First-principles data

Within r²SCAN+rVV10, CsInO (space group Cmce) is found to have an average QTAIM atomic volume of Cs of 34.2 Å3, an average QTAIM atomic volume of In of 28.2 Å3 and an average QTAIM atomic volume of O of 16.3 Å3.
SrCa3Te4 (space group Cmmm) was studied in r²SCAN+rVV10, where its average QTAIM atomic volume of Sr equals 19.8 Å3, its average QTAIM atomic volume of Ca equals 15.0 Å3 and its average QTAIM atomic volume of Te equals 50.3 Å3.
Fe3Nb(PO4)6 (space group R3) was studied in r²SCAN+U, where its average QTAIM atomic volume of Fe equals 7.3 Å3, its average QTAIM atomic volume of Nb equals 8.8 Å3, its average QTAIM atomic volume of P equals 2.8 Å3 and its average QTAIM atomic volume of O equals 16.3 Å3.
InAlP2S8 (space group P222) was studied in r²SCAN+rVV10, where its average QTAIM atomic volume of In equals 20.4 Å3, its average QTAIM atomic volume of Al equals 5.2 Å3, its average QTAIM atomic volume of P equals 10.8 Å3 and its average QTAIM atomic volume of S equals 33.8 Å3.
Within r2SCAN meta-GGA, Cu2MnSe4 (space group Imma) is found to have an average QTAIM atomic volume of Cu of 13.3 Å3, an average QTAIM atomic volume of Mn of 10.3 Å3 and an average QTAIM atomic volume of Se of 25.4 Å3.
Within r²SCAN+rVV10, BaPb2S3 (space group Immm) is found to have an average QTAIM atomic volume of Ba of 26.2 Å3, an average QTAIM atomic volume of Pb of 25.5 Å3 and an average QTAIM atomic volume of S of 30.9 Å3.
ZrTaGaC (space group P-6m2) was studied in r2SCAN meta-GGA, where its average QTAIM atomic volume of Zr equals 13.6 Å3, its average QTAIM atomic volume of Ta equals 14.1 Å3, its average QTAIM atomic volume of Ga equals 21.3 Å3 and its average QTAIM atomic volume of C equals 12.5 Å3.
Within r2SCAN meta-GGA, BaScPt2Zn (space group I-4m2) is found to have an average QTAIM atomic volume of Ba of 24.8 Å3, an average QTAIM atomic volume of Sc of 11.7 Å3, an average QTAIM atomic volume of Pt of 29.1 Å3 and an average QTAIM atomic volume of Zn of 16.5 Å3.
Within r²SCAN+U+rVV10, In4VCl6 (space group P4/mnc) is found to have an average QTAIM atomic volume of In of 27.6 Å3, an average QTAIM atomic volume of V of 11.2 Å3 and an average QTAIM atomic volume of Cl of 29.0 Å3.
Within r2SCAN meta-GGA, Ca2RhGa6 (space group C2/m) is found to have an average QTAIM atomic volume of Ca of 13.7 Å3, an average QTAIM atomic volume of Rh of 22.8 Å3 and an average QTAIM atomic volume of Ga of 19.7 Å3.
Ca2MgPt2Sn3 (space group Cm) was studied in r2SCAN meta-GGA, where its average QTAIM atomic volume of Ca equals 14.4 Å3, its average QTAIM atomic volume of Mg equals 7.4 Å3, its average QTAIM atomic volume of Pt equals 30.9 Å3 and its average QTAIM atomic volume of Sn equals 27.3 Å3.
HfNb (space group Imma) was studied in r2SCAN meta-GGA, where its average QTAIM atomic volume of Hf equals 18.3 Å3 and its average QTAIM atomic volume of Nb equals 21.8 Å3.
CsAuBr2 (space group R-3m) was studied in r²SCAN+rVV10, where its average QTAIM atomic volume of Cs equals 39.5 Å3, its average QTAIM atomic volume of Au equals 37.1 Å3 and its average QTAIM atomic volume of Br equals 40.5 Å3.
CsErGeSe3 (space group P21/m) was studied in r²SCAN+rVV10, where its average QTAIM atomic volume of Cs equals 37.2 Å3, its average QTAIM atomic volume of Er equals 15.4 Å3, its average QTAIM atomic volume of Ge equals 19.5 Å3 and its average QTAIM atomic volume of Se equals 36.7 Å3.
K2Cd2SeS2 (space group C2/m) was studied in r²SCAN+rVV10, where its average QTAIM atomic volume of K equals 22.1 Å3, its average QTAIM atomic volume of Cd equals 21.0 Å3, its average QTAIM atomic volume of Se equals 39.1 Å3 and its average QTAIM atomic volume of S equals 34.3 Å3.
Within r2SCAN meta-GGA, Hf4Cr2In5 (space group P2/m) is found to have an average QTAIM atomic volume of Hf of 17.3 Å3, an average QTAIM atomic volume of Cr of 17.3 Å3 and an average QTAIM atomic volume of In of 25.1 Å3.